a mean-field microkinetic model on optB88-vdW//rev-vdW-DF2 (worse than guessing on published processes) run on thermal ALD of CoSi on Co/Si-terminated CoSi(100) from CoCl2, then Si2H6, doses: 10 Pa for 2 s then 100 Pa for 10 s, with 5 s purges (remark: this model missed its lab check; growth from the precursor alone may be false; some by-products' volatility is assumed; self-limited growth, off the film's composition) finished: net GPC (Co, 200 °C) = 11 atoms/nm², net GPC (Si, 200 °C) = 22 atoms/nm²
a mean-field microkinetic model on optB88-vdW//rev-vdW-DF2 (worse than guessing on published processes) run on AB-type thermal ALD process for CoSi2 on Si-terminated CoSi2(111) (A = Co(iPr-amd)2, B = SiH3CH3), doses: 10 Pa for 2 s then 100 Pa for 10 s, with 5 s purges, iPr-amd: N,N'-diisopropylacetamidinate (remark: this model missed its lab check; growth from the precursor alone may be false; the precursor already loosens a ligand as it lands; the model has no sink for the precursor's carbon, so any that stays limits growth; saturation is unsure, as dense layers rebuild the surface; no growth of CoSi2, with solid C favoured; that may be false, as this functional puts deposition too far uphill; not yet steady) finished: net GPC (Co, 100 °C) = 0.0055 atoms/nm², net GPC (Si, 100 °C) = 0.00 atoms/nm²